Calculated properties

At the B2GP-PLYP-D3(BJ)//ωB97X-D3(BJ) level, gaseous Cr(CO)4(NH3)⁺ (quartet, cation of: amminetetracarbonylchromium) (remark: a ground state's spin is unsure; spin-contaminated) shows a doublet-state electronic energy with respect to the quartet state of -0.24 eV.